{"compound": "La4Mg3Ir2", "space_group": "#10", "method": "DFT (r2SCAN)", "formation enthalpy [eV per atom]": -0.5}
{"compound": "Mn2RhCu", "space_group": "#25", "method": "DFT (r2SCAN)", "formation enthalpy [eV per atom]": -0.2}
{"compound": "LiPb2B5O10", "space_group": "#11", "method": "DFT (r2SCAN)", "formation enthalpy [eV per atom]": -2.3}
{"compound": "SbOF3", "space_group": "#63", "method": "r²SCAN+rVV10", "formation enthalpy [eV per atom]": -2.2}
{"compound": "Sc4P3Te", "space_group": "#194", "method": "DFT (r2SCAN)", "formation enthalpy [eV per atom]": -1.7}
{"compound": "RbInGa2Cl8", "space_group": "#147", "method": "r²SCAN+rVV10", "formation enthalpy [eV per atom]": -1.5}
{"compound": "La3CuO6", "space_group": "#36", "method": "DFT (r2SCAN)", "formation enthalpy [eV per atom]": -2.9}
{"compound": "Ba3Ni3Zn", "space_group": "#63", "method": "DFT (r2SCAN)", "formation enthalpy [eV per atom]": 0.0}
{"compound": "Ra2La2NiW2O12", "space_group": "#166", "method": "r²SCAN+U", "formation enthalpy [eV per atom]": -2.9}
{"compound": "NaUF6", "space_group": "#225", "method": "r²SCAN+U", "formation enthalpy [eV per atom]": -3.6}
{"compound": "MnAg3Au4", "space_group": "#139", "method": "DFT (r2SCAN)", "formation enthalpy [eV per atom]": -0.1}
{"compound": "Ra2PdAmO6", "space_group": "#225", "method": "DFT (r2SCAN)", "formation enthalpy [eV per atom]": -2.3}